We ran PBE0-D3(BJ)//ωB97X-D3(BJ) on the gas-phase dissociative ionization e⁻ + Se(OiPr)2 → Se(OiPr) + OiPr⁺ (rearranged) + 2 e⁻ (remark: not checked against measurements) and found that its reaction threshold energy from thermochemistry at 0 K is 8.01 eV.

We ran B2GP-PLYP-D3(BJ)//ωB97X-D3(BJ) on the gas-phase dissociative electron attachment e⁻ + TiCl3(Me-amd) → TiCl2(Me-amd)⁻ + Cl (Me-amd: N,N'-dimethylacetamidinato) (remark: not checked against measurements) and found that its reaction threshold energy from thermochemistry at 0 K is 2.90 eV.

We ran CCSD(T)//ωB97X-D3(BJ) on the gas-phase ion-pair formation e⁻ + AsCl2(NHtBu) → AsCl2⁻ + NHtBu⁺ (rearranged) + e⁻ (remark: not checked against measurements; a ground state's spin is unsure) and found that its reaction threshold energy from thermochemistry at 0 K is 6.12 eV.

When the gas-phase dissociative electron attachment e⁻ + Ti(NCO)(NMe2)3 → Ti(NMe2)3⁻ + NCO is calculated with r2SCAN-D4//ωB97X-D3(BJ) (remark: not checked against measurements; a ground state's spin is unsure), the reaction threshold energy from thermochemistry at 0 K is 5.01 eV.